Calculated properties

Rb₅PaO₅ (C2/c) by r2SCAN meta-GGA → mean Bader basin volume (Rb) 26.8 Å³, mean Bader basin volume (Pa) 19.2 Å³, mean Bader basin volume (O) 18.9 Å³
K3AcSb2Se6 (C2/m) by r2SCAN+rVV10 → mean Bader basin volume (K) 21.8 Å³, mean Bader basin volume (Ac) 25.8 Å³, mean Bader basin volume (Sb) 22.9 Å³, mean Bader basin volume (Se) 38.3 Å³
LiMnFeF₆ (P321) by r2SCAN+U → mean Bader basin volume (Li) 3.1 Å³, mean Bader basin volume (Mn) 9.9 Å³, mean Bader basin volume (Fe) 7.2 Å³, mean Bader basin volume (F) 13.9 Å³
ZrNb₂AlB₈ (P6/mmm) by r2SCAN meta-GGA → mean Bader basin volume (Zr) 11.7 Å³, mean Bader basin volume (Nb) 11.8 Å³, mean Bader basin volume (Al) 4.4 Å³, mean Bader basin volume (B) 9.1 Å³
skutterudite CeRu₄As₁₂ by r2SCAN meta-GGA → mean Bader basin volume (Ce) 20.4 Å³, mean Bader basin volume (Ru) 16.4 Å³, mean Bader basin volume (As) 18.7 Å³
C14H14MnN4O4 (Iba2) by r2SCAN+rVV10 → mean Bader basin volume (Mn) 10.6 Å³, mean Bader basin volume (C) 9.8 Å³, mean Bader basin volume (O) 14.3 Å³, mean Bader basin volume (N) 15.2 Å³, mean Bader basin volume (H) 5.1 Å³
ordered K₁.₅Na₀.₅AgSb (Pm) by r2SCAN+rVV10 → mean Bader basin volume (K) 23.3 Å³, mean Bader basin volume (Na) 12.6 Å³, mean Bader basin volume (Ag) 32.7 Å³, mean Bader basin volume (Sb) 52.2 Å³
PbIn₂Cl₄ (Pbam) by r2SCAN+rVV10 → mean Bader basin volume (Pb) 24.1 Å³, mean Bader basin volume (In) 31.9 Å³, mean Bader basin volume (Cl) 31.4 Å³
MgIrSb (Pnma) by r2SCAN meta-GGA → mean Bader basin volume (Mg) 6.3 Å³, mean Bader basin volume (Ir) 28.7 Å³, mean Bader basin volume (Sb) 22.4 Å³
TiRh₄ (I4/m) by r2SCAN meta-GGA → mean Bader basin volume (Ti) 8.9 Å³, mean Bader basin volume (Rh) 15.2 Å³
Cs3PdF6 (P4/mnc) by r2SCAN meta-GGA → mean Bader basin volume (Cs) 35.4 Å³, mean Bader basin volume (Pd) 12.4 Å³, mean Bader basin volume (F) 16.2 Å³
CaNiCu (Cm) by r2SCAN meta-GGA → mean Bader basin volume (Ca) 14.4 Å³, mean Bader basin volume (Ni) 20.4 Å³, mean Bader basin volume (Cu) 19.8 Å³
Ti₃Ni₃Pt₂ (Pmmm) by r2SCAN meta-GGA → mean Bader basin volume (Ti) 9.6 Å³, mean Bader basin volume (Ni) 12.9 Å³, mean Bader basin volume (Pt) 20.4 Å³
NaCuBr₄ (P2₁/c) by r2SCAN+rVV10 → mean Bader basin volume (Na) 9.5 Å³, mean Bader basin volume (Cu) 12.6 Å³, mean Bader basin volume (Br) 34.6 Å³
CaCuZn11 (C2/m) by r2SCAN meta-GGA → mean Bader basin volume (Ca) 13.5 Å³, mean Bader basin volume (Cu) 14.1 Å³, mean Bader basin volume (Zn) 15.3 Å³
PtGeSe (P213) by r2SCAN meta-GGA → mean Bader basin volume (Pt) 20.3 Å³, mean Bader basin volume (Ge) 14.9 Å³, mean Bader basin volume (Se) 20.5 Å³
Mg2PtSi2 (P4/mbm) by r2SCAN meta-GGA → mean Bader basin volume (Mg) 6.1 Å³, mean Bader basin volume (Pt) 28.9 Å³, mean Bader basin volume (Si) 21.2 Å³
Cs₂SiO₂(OH)₂ (P1̄) by r2SCAN meta-GGA → mean Bader basin volume (Cs) 35.0 Å³, mean Bader basin volume (H) 1.8 Å³, mean Bader basin volume (Si) 3.0 Å³, mean Bader basin volume (O) 18.5 Å³
Y₃Rh₂Ga₃ (Cmcm) by r2SCAN meta-GGA → mean Bader basin volume (Y) 16.5 Å³, mean Bader basin volume (Rh) 24.6 Å³, mean Bader basin volume (Ga) 21.5 Å³
Li₂CaHfF₈ (I4̄) by r2SCAN meta-GGA → mean Bader basin volume (Li) 3.1 Å³, mean Bader basin volume (Ca) 11.0 Å³, mean Bader basin volume (Hf) 9.2 Å³, mean Bader basin volume (F) 13.7 Å³
C5H6MnN2O6 (P21/c) by r2SCAN+U+rVV10 → mean Bader basin volume (Mn) 10.5 Å³, mean Bader basin volume (C) 7.1 Å³, mean Bader basin volume (O) 16.8 Å³, mean Bader basin volume (N) 12.4 Å³, mean Bader basin volume (H) 2.7 Å³
Cs2ZrBi2 (Ibam) by r2SCAN+rVV10 → mean Bader basin volume (Cs) 45.4 Å³, mean Bader basin volume (Zr) 20.1 Å³, mean Bader basin volume (Bi) 64.4 Å³
C₆H₁₁N₁₅O₆ (P1̄) by r2SCAN+rVV10 → mean Bader basin volume (C) 6.3 Å³, mean Bader basin volume (H) 3.3 Å³, mean Bader basin volume (O) 16.3 Å³, mean Bader basin volume (N) 12.3 Å³
Rb₂BaMo₂O₈ (R3̄m) by r2SCAN meta-GGA → mean Bader basin volume (Rb) 24.2 Å³, mean Bader basin volume (Ba) 25.1 Å³, mean Bader basin volume (Mo) 11.1 Å³, mean Bader basin volume (O) 17.6 Å³